[DFT-PBEsol] Zn2SeS (space group Cm, monoclinic): theoretical E_gap = 1.6 eV
[DFT-PBE] TiNbCu2Al4 (space group P-4m2): theoretical E_gap = 0.0 eV
[PBE+D3(BJ)] Rb2Li2SeS (space group P4mm), 1 + 1 superlattice: theoretical E_gap = 2.6 eV
[DFT (r2SCAN)] WSSe, isolated sheet: theoretical E_gap = 1.9 eV